First-principles data

a bilayer of HfSSe (Se-Hf-S from the bottom) on GaSe in AbbA AbC stacking (sites lettered from the bottom, anions in capitals, strained to a common lattice) was studied in rev-vdW-DF2 (remark: not checked against measurements; sensitive to the choice of valence shells), where its total energy with respect to AbbA BcA stacking equals 71.96 meV per unit cell and its perpendicular distance between facing atomic planes of neighbouring layers equals 3.742 Å.